First-principles data

We ran ωB97M-V//ωB97X-D3(BJ) on gaseous PH2 (name: phosphorus dihydride) and found that its P 3p character of the excess-electron orbital in the relaxed anion is 98 % and its r<sub>rms</sub> of the extra electron's orbital in the relaxed anion is 1.7 angstrom. We ran PBEsol on rescaled r²SCAN geometries on a free-standing 0.63 nm thick (100) film of molybdenum (Mo) in Im-3m, no. 229 (4-atomic-layer slab, ordered N adsorption on the top side at a coverage of 10.1 × 10¹⁴ atoms/cm²) (remark: functionals differ widely on its moments) and found that its largest atomic moment, m<sub>max</sub> is 0.15 Bohr magnetons, its lowest site magnetic moment (largest moment taken as positive) is 0.00 Bohr magnetons and its net total of the atom-resolved magnetic moments (5-atom cell) is 0.22 Bohr magnetons. We ran RPBE//rev-vdW-DF2 on dissociation of adsorbed Rh(CH<sub>3</sub>C(O)CHC(CH<sub>2</sub>)O) into Rh* and CH<sub>3</sub>C(O)CHC(CH<sub>2</sub>)O* on Rh(111) (remark: this method puts whole depositions too far uphill) and found that its reaction energy at infinite separation of the adsorbed species is 0.40 eV. When a complex of a silicon atom occupying a gallium lattice site and a vacant nitrogen site (Si<sub>Ga</sub>–Va<sub>N</sub>) in wurtzite gallium nitride (spin-polarized, total moment 1 μB at charge state +3 and 0 μB at charge state +2, not the lowest-energy structure but a metastable one at charge state +3) is calculated with HSE06 (remark: one charge is never the lowest (negative U); the pair isn't bound at some charges), the transition level ε(3+/2+) measured from the VBM is 0.09 eV and the transition level ε(3+/2+) measured down from the CBM is 3.13 eV. When the protonolysis reaction NiCl<sub>2</sub>(g) + CH<sub>3</sub>OH(g) → Ni(CH<sub>3</sub>O)Cl(g) + HCl(g) is calculated with ωB97X-D3(BJ), the S(products) − S(reactants) at 298 K and 1 bar is 11.3 J/(mol K) and the ΣZPE(products) − ΣZPE(reactants) is -12.0 kJ mol⁻¹. We ran r²SCAN ΔSCF on r²SCAN+rVV10 geometries on a Cl atom (in ClMoO2; bonded to Mo) of the adsorbed product of the step O-H* + MoO2Cl2 → O-MoO2Cl* + HCl on (111) face of TiN with a full O adlayer, one-third H-capped, occupying the positions of the missing next N layer (adsorbed at an areal density of 1.08/nm²) (remark: not checked against measurements; an idealized termination; the product may have lower forms) and found that its ΔBE(Cl 2p3/2) vs. Cl bonded to Mo in MoO<sub>2</sub>Cl<sub>2</sub>(g) (adsorbate-free surface work function Φ added) is -4.04 eV, its initial-state contribution to the Cl 2p3/2 core-level shift relative to Cl bonded to Mo in gas-phase MoO<sub>2</sub>Cl<sub>2</sub>, with the work function of the adsorbate-free surface added is -1.48 eV and its Cl 2p3/2 BE shift due to final-state effects, referenced to Cl bound to Mo in MoO<sub>2</sub>Cl<sub>2</sub> vapor (WF of the adsorbate-free surface added to the BE) is -2.56 eV. When the gas-phase dissociative electron attachment e⁻ + TiEtCl → TiEt + Cl⁻ is calculated with ωB97M-V//ωB97X-D3(BJ) (remark: not checked against measurements), the E<sub>th</sub> (thermochemical, 0 K) is 1.48 eV. When the gas-phase dissociative electron attachment e⁻ + Si(SiH3)Cl3 → SiCl3⁻ + SiH3 is calculated with r²SCAN-D4//ωB97X-D3(BJ) (remark: not checked against measurements), the E<sub>th</sub> (thermochemical, 0 K) is 0.34 eV. When a free-standing 1.15 nm thick (111) film of aluminum (Al) in Fm-3m, no. 225 (5-atomic-layer slab, ordered H adsorption on the top side at a coverage of 7.3 × 10¹⁴ atoms/cm², conduction along [1-21] at 300 K) is calculated with r²SCAN (remark: not checked against measurements; the adsorbed layer is unstable against desorbing as molecules), the ballistic conductance per unit width G/W is 15.0 G₀/nm, the area-specific ballistic conductance G<sub>bal</sub>/A is 1.01 ×10¹⁵ S/m², the ballistic conductance per unit area relative to bulk is 0.709, the conductivity relative to bulk at the same constant relaxation time is 0.458 and the ballistic conductance normalised by that of the bare film for the same transport direction is 0.705. When the reaction MoOCl4* + SiH3* → MoOCl3* + SiH3Cl* on Mo/Si-terminated tetragonal MoSi2(110) is calculated with rev-vdW-DF2 (remark: the barrier may be too low, as DFT didn't follow the whole path), the Mo-Cl bond length in the transition state (breaking bond) is 3.01 angstrom, the Cl-Si bond length in the transition state (forming bond) is 2.77 angstrom, the ν‡ (magnitude of the imaginary frequency, fixed slab) is 99 cm-1, the net Bader charge on the adsorbate in the activated complex is -1.51 e and the ZPE difference between transition state and initial state is 0.00 eV. We ran r²SCAN on an O atom (bonded to 4 Zn at 1.89 to 1.98 Å) in Ga-Zn-O in the amorphous phase (Ga:Zn at. ratio 1:5) (no defects, quench #2) (remark: such values missed their lab check; a learned potential made the glass) and found that its nuclear quadrupole coupling constant C_Q of ¹⁷O is -1.63 MHz and its quadrupolar asymmetry is 0.56. When HN(CH3)2 adsorbed on Si-terminated TaSi2(10-12) is calculated with RPBE//rev-vdW-DF2 (remark: the same calculation in rev-vdW-DF2 missed its lab check), the chemisorption or physisorption energy (negative if bound) is -0.49 eV and the reaction energy to form it from the gases CH<sub>4</sub>, NH<sub>3</sub> and H<sub>2</sub> is 1.70 eV. When the etch step CF3I(g) → CF3 (on 1 Hf and 1 O) + I (on 2 Hf) (CF3I breaking its C-I bond) on clean monoclinic HfO<sub>2</sub>(-111) surface (1.31 nm² surface cell) is calculated with r²SCAN+rVV10 (remark: not checked against measurements), the activation barrier relative to the adsorbed state is 1.88 eV, the transition-state energy relative to the separated reactants is 1.13 eV, the energy barrier for the back reaction is 4.17 eV and the highest overall barrier between any state and a later state on the energy profile is 1.88 eV. We ran CCSD(T)//PBE0-D3(BJ) on the gas-phase reaction AlEt3(CO) → AlEt3 + CO and found that its DH_298 (bond dissociation enthalpy) is 29.5 kJ mol⁻¹. We ran r²SCAN with semicore states on an O atom (bonded to 2 Ga and 1 Zn at 1.82 to 1.99 Å) in a-InGaZnO<sub>4</sub> cooled at a rate of 3 × 10¹² K/s (no defects, quench #7) (remark: such values missed their lab check; a learned potential made the glass) and found that its nuclear quadrupole coupling constant C_Q of ¹⁷O is 4.93 MHz. We ran HSE06 on r²SCAN+rVV10 geometries on a single layer of NbOI<sub>2</sub>-type NbOCl<sub>2</sub> (at +4% strain along the metal-oxygen chain axis with the other axis held, in a form with no polar shift, on the polar form's lattice) (remark: not checked against measurements) and found that its relative energy vs. the polar state is 498.91 meV per 8-atom cell. We ran transition-state theory on r²SCAN+rVV10 on the reaction WF5* + H2 → WHF4* + HF on amorphous Al2O3 with 7.2 OH per nm², carrying the product of O-H* + WF6 → O-WF5* + HF (1.11 nm² cell, gas at 10 Pa) (remark: not checked against measurements; one patch of a glass that a learned potential made; the precursor's own reaction is doubtful; the slab has a lower form) and found that its Arrhenius E<sub>a</sub> of the reaction from the adsorbed state at 250 °C is 1.68 eV, its log10 of the pre-exponential factor for the reaction from the adsorbed state in s⁻¹ at 250 °C is 11.0, its log10 of the surface reaction rate constant relative to the adsorbed state, k in s⁻¹, T = 250 °C is -5.2, its common logarithm of the rate coefficient for the reverse process (per second) at 250 °C is 5.5, its Arrhenius activation energy of the gaseous product's desorption step, 250 °C is 0.82 eV and its log10 of the pre-exponential of the product desorption step in s⁻¹ at 250 °C is 15.9. When Pt(MeCp) adsorbed on Si-terminated PtSi(011) (axes b < a < c) is calculated with rev-vdW-DF2 (remark: this method missed its lab check), the formation energy relative to Pt(s), CH<sub>4</sub>(g) and H<sub>2</sub>(g) is 5.25 eV. When ZB GaN containing 50% indium (cation basis) (no applied stress, one SQS realization with cell contents Ga<sub>24</sub>In<sub>24</sub>N<sub>48</sub>) is calculated with LDA (remark: not checked against measurements), the energy difference from the wurtzite phase, E − E<sub>wurtzite</sub> is 10.1 meV per formula unit. When a complex of interstitial hydrogen and interstitial hydrogen (H<sub>i</sub>–H<sub>i</sub>) in monoclinic zirconia in P2<sub>1</sub>/c, no. 14 (charge -1, spin 1/2, about C1 symmetry, nucleus: O with 4 Zr at 2.15 to 2.28 Å, 2.16 Å from the atom with the most spin) is calculated with HSE06 (remark: this charge is never the stable one), the smallest-magnitude principal value of the ¹⁷O hyperfine tensor is 6.19 MHz, the principal component of A(¹⁷O) with the second-largest magnitude is 8.48 MHz, the ¹⁷O principal hyperfine coupling constant (largest in magnitude) is -11.6 MHz and the core spin-polarisation contribution to A<sub>iso</sub>(¹⁷O) is 3.05 MHz. When Pb<sub>3</sub>SiZr<sub>5</sub> in P6<sub>3</sub>/mcm, no. 193 (cell and coordinates from the r²SCAN meta-GGA) is calculated with r²SCAN+SOC, the v<sub>F</sub> (Fermi-surface average) is 3.19 ×10⁵ m/s. We ran rev-vdW-DF2 on the reaction Mo(CO)* → Mo* + CO* on Mo/N-terminated β-Mo2N(001) (remark: this method missed its lab check; an earlier saddle may be higher) and found that its E<sub>a</sub> from the adsorbed reactant is 0.41 eV. We ran ωB97X-D3(BJ) on the gas-phase abstraction BBr3 + H → BBr2 + HBr and found that its S(products) − S(reactants) at 298 K and 1 bar is 53.7 J/(mol K) and its ΣZPE(products) − ΣZPE(reactants) is 9.7 kJ mol⁻¹. When a complex of a substitutional tin impurity and interstitial nitrogen (Sn<sub>Si</sub>–N<sub>i</sub>) in diamond cubic silicon (charge +1, Cs symmetry, local vibrational mode: the highest of 3) is calculated with RPBE at r²SCAN's lattice (remark: the structure may be metastable in r2SCAN), the harmonic wavenumber for a supercell of 64 lattice sites with single-k-point sampling is 925 cm-1. We ran r²SCAN on zinc blende Al<sub>0.75</sub>Sc<sub>0.25</sub>N doped with Hf on 6.25% of cation sites, charge-compensated by cation vacancies on 2.08% of cation sites (no applied stress, one SQS realization with cell contents Al<sub>32</sub>Sc<sub>12</sub>Hf<sub>3</sub>N<sub>48</sub>) (remark: not checked against measurements) and found that its energy difference from the wurtzite phase, E − E<sub>wurtzite</sub> is 133.9 meV per formula unit. When Rh4 adsorbed on clean wurtzite ZnO(10-10) (most stable 3D or vertical isomer) is calculated with r²SCAN+rVV10 (remark: its magnetic state differs between methods), the min. d(Rh–Rh), intracluster is 2.41 angstrom, the min. distance to a surface oxygen atom is 2.13 angstrom, the overall charge state of the cluster from Bader charge analysis is 0.33 e, the net spin magnetisation of the cluster by Hirshfeld partitioning is 5.8 Bohr magnetons and the adhesion energy of the cluster to the support, without cluster relaxation energy (positive = attractive) is 5.36 eV. We ran PBEsol on r²SCAN+rVV10 geometries on a free-standing (001) film of 4 cation layers cut from polar orthorhombic (Pca21) Hf0.5Zr0.5O2 (polar axis c, Hf and Zr in alternate planes, with 2 H2O taken up on each face per 26 Å² cell, faces named by its polarization as cut) (remark: not checked against measurements; the film left that phase as it relaxed, and what it became depends on the search) and found that its surface excess energy per unit area relative to the parent crystal and gaseous H<sub>2</sub>O at 0 K, averaged over both sides is -0.229 J/m^2 and its E − E<sub>ref</sub> (ref.: bulk monoclinic P21/c with isolated H<sub>2</sub>O at 0 K) is -38.7 meV per cation. We ran r²SCAN-D4//ωB97X-D3(BJ) on the gas-phase dissociation Si(OMe)2(OtBu) → Si(OMe)(OtBu) + OCH3 (remark: not checked against measurements) and found that its bond dissociation energy at 0 K is 2.93 eV. We ran ωB97M-V//ωB97X-D3(BJ) on the gas-phase dissociative ionization e⁻ + AlMe(O2CH) → AlMe⁺ + O2CH + 2 e⁻ (remark: not checked against measurements) and found that its E<sub>th</sub> (thermochemical, 0 K) is 11.83 eV. When the etch step *AuCl2 + *Cl → AuCl3(g) (the Au is an adatom, and takes Cl from the terrace) on Au(111) + 3.4 Cl nm⁻² (terrace) (1.16 nm² surface cell) is calculated with transition-state theory on RPBE//r²SCAN+rVV10 (remark: not checked against measurements; the products lie above the transition state; the saddle may be that of another motion), the common logarithm of k in s⁻¹ from the starting state of the path, 25 °C is -0.8, the common logarithm of k in s⁻¹ from the starting state of the path, 250 °C is 4.7 and the common logarithm of k in s⁻¹ from the starting state of the path, 600 °C is 7.6. When the reaction Br(g) → Br(surface) on initially bare Cu(111), after adsorbing 1.5 Br per nm² (0.66 nm² cell) is calculated with r²SCAN+rVV10 (remark: this method missed its lab check), the mean energy of reaction for building up this coverage from zero is -3.34 eV. We ran transition-state theory with Eckart tunneling on ωB97M-V//ωB97X-D3(BJ) on the gas-phase reaction Si(CH3)3(N(CH3)2) + Si(NH2)(OSiH3)3 → Si(CH3)3(NH2) + Si(OSiH3)3(N(CH3)2) (second reactant: a molecular model of an amino group on oxide; surface modeled: silicon oxynitride) (remark: not checked against measurements; part of the path wasn't followed, so the barrier may be higher) and found that its log10(k<sub>∞</sub>/k<sub>coll</sub>) at 100 °C is -22.1, its log10(k<sub>∞</sub>/k<sub>coll</sub>) at 200 °C is -19.6, its log10(k<sub>∞</sub>/k<sub>coll</sub>) at 300 °C is -17.9 and its log10(k<sub>∞</sub>/k<sub>coll</sub>) at 400 °C is -16.7.